Compound & System & Method & Remark & Result \\
\hline
an O vacancy with 2 N in place of 2 O beside it near the interface of amorphous Al2O3 on amorphous InGaZnO4 & 0.4 Å into the amorphous Al2O3 from interface 2 & DFT (r2SCAN) & one site in one model; includes a wider rearrangement of the stack; an unsure charge correction; a lower structure may be missing; a nearby site is lower; a lower state of another sort isn't counted; not checked against measurements & passivation energy relative to N$_2$ and O$_2$ molecular reservoirs (negative = exothermic), E$_F$ at midgap of amorphous InGaZnO$_4$ 6.37 eV \\
an O vacancy with 2 N in place of 2 O beside it near the interface of amorphous HfO2 on amorphous InGa3Zn2O8 & 0.2 Å into the amorphous HfO2 from interface 1 & HISS & one site in one model; includes a wider rearrangement of the stack; a lower structure may be missing; the defect moves or rebonds away from this site; not checked against measurements & passivation energy relative to N$_2$ and O$_2$ molecular reservoirs (negative = exothermic), E$_F$ at midgap of amorphous InGa$_3$Zn$_2$O$_8$ 7.51 eV \\
an O vacancy with 2 N in place of 2 O beside it near the interface of amorphous SiO2 on amorphous InGaZnO4 (model 2) & 1.2 Å into the amorphous InGaZnO4 from interface 1 & HISS & one site in one model; the defect moves or rebonds away from this site; a nearby site is lower; a lower structure may be missing; includes a wider rearrangement of the stack; not checked against measurements & passivation energy relative to N$_2$ and O$_2$ molecular reservoirs (negative = exothermic), E$_F$ at midgap of amorphous InGaZnO$_4$ 8.89 eV \\
V_O with 2 N substituting for 2 adjacent O, near the amorphous Al$_2$O$_3$/amorphous InGaZn$_4$O$_7$ interface & 0.1 Å into the a-Al$_2$O$_3$ from interface 1 & HISS & one site in one model; a nearby site is lower; a lower state of another sort isn't counted; a lower structure may be missing; the defect moves or rebonds away from this site; includes a wider rearrangement of the stack; not checked against measurements & passivation energy relative to N$_2$ and O$_2$ molecular reservoirs (negative = exothermic), E$_F$ at midgap of amorphous InGaZn$_4$O$_7$ 6.19 eV \\